We ran r2SCAN meta-GGA on an In atom (bonded to 5 O; 3.49 Å from the defect) at an O vacancy holding two H (charge +2; as one H on metal and a hydroxyl; the missing O was bonded to 3 In; nearest metals In at 2.0 Å, In at 2.1 Å, In at 2.3 Å, Zn at 3.1 Å and In at 3.2 Å) in amorphous InGaZnO4 (remark: such values missed their lab check, which had only other elements; a learned potential made the glass) and found that its C_Q(¹¹⁵In) is -255 MHz and its EFG asymmetry parameter η is 0.74.